Simulation summary

## the reaction TaBr* → Ta* + Br* on Al-terminated Al3Ta(110) precovered with 9.3 C per nm², 1.4 nm² cell
rev-vdW-DF2 results
remark: the layer has a lower arrangement that the search missed; the surface itself rearranges; the search may have missed a lower arrangement of the layer; may include a further rebuilding of the surface
TS Ta···Br distance (bond cleavage): 4.05 Å
TS imaginary mode frequency with a frozen slab (absolute value): 28 cm-1
net Bader charge on the adsorbate in the activated complex: 0.66 e
ZPE correction to Ea,fwd: -0.01 eV